Computed values

r2SCAN meta-GGA run on tetragonal Ga5Rh4Mn in P4/mmm finished: minimum rhodium–gallium bond distance d_min = 2.58 Å, minimum manganese–gallium bond distance d_min = 2.65 Å